Computed values

We ran hybrid DFT (HSE06) on a vacant Si site near the boundary between SiO2 and a Si(110) substrate (6.7 Å into the Si from interface 1, at a site bonded to 4 Si) (remark: one site in one model; shallow levels aren't counted; a nearby site is lower; a lower state of another sort isn't counted) and found that its equilibrium trap charge state with EF at Ev of Si is 1 e and its stable defect charge at the n-type limit of the Si gap (EF = E_CBM) is -2 e.

When near-interface O vacancy in HfO2/Si(001) (6.5 Å into the amorphous HfO2 from interface 1, the upper (001) face of Si against HfO2, at a site bonded to 3 Hf) is calculated with TASK (remark: one site in one model; shallow levels aren't counted; a lower structure may be missing), the equilibrium trap charge state with EF at Ev of Si is 2 e and the stable defect charge at the n-type limit of the Si gap (EF = E_CBM) is 1 e.

We ran TASK on an N dangling bond (backed by two Si) near the interface of Si3N4 on Si(111) (0.8 Å into the amorphous Si3N4 from interface 1) (remark: one site in one model; shallow levels aren't counted) and found that its equilibrium trap charge state with EF at Ev of Si is 0.00 e and its stable defect charge at the n-type limit of the Si gap (EF = E_CBM) is -1 e.

When an O vacancy near the interface of a Hf0.5Zr0.5O2 and SiO2 bilayer on Si(001), Hf0.5Zr0.5O2 outermost (0.1 Å into the amorphous SiO2 from interface 3, the second interface of SiO2 with Hf0.5Zr0.5O2, at a site bonded to 2 Hf + 1 Zr) is calculated with HISS (remark: one site in one model; shallow levels aren't counted), the equilibrium trap charge state with EF at Ev of Si is 1 e and the stable defect charge at the n-type limit of the Si gap (EF = E_CBM) is 0.00 e.

We ran TASK on an O vacancy near the interface of a HfO2 and SiO2 bilayer on Si(001), HfO2 outermost (0.5 Å into the amorphous SiO2 from interface 2, the first interface of SiO2 with HfO2, at a site bonded to 2 Hf + 1 Si) (remark: one site in one model; shallow levels aren't counted; the defect moves or rebonds away from this site) and found that its equilibrium trap charge state with EF at Ev of Si is 2 e and its stable defect charge at the n-type limit of the Si gap (EF = E_CBM) is 0.00 e.

When H interstitial close to the Si(001)/Al2O3 interface (6.4 Å into the amorphous Al2O3 from interface 2, the lower (001) face of Si against Al2O3, bonded to 1 O at charge +1, bonded to 2 Al at charge -1) is calculated with HISS (remark: one site in one model; shallow levels aren't counted), the equilibrium trap charge state with EF at Ev of Si is 1 e and the stable defect charge at the n-type limit of the Si gap (EF = E_CBM) is -1 e.

We ran TASK on a vacant Si site near the boundary between Si4O5N2 and a Si(001) substrate (3.3 Å into the Si from interface 2, at a site bonded to 4 Si) (remark: one site in one model; shallow levels aren't counted; includes a wider rearrangement of the stack; the carrier is trapped on other atoms nearby; probably a metastable form) and found that its equilibrium trap charge state with EF at Ev of Si is 1 e and its stable defect charge at the n-type limit of the Si gap (EF = E_CBM) is -2 e.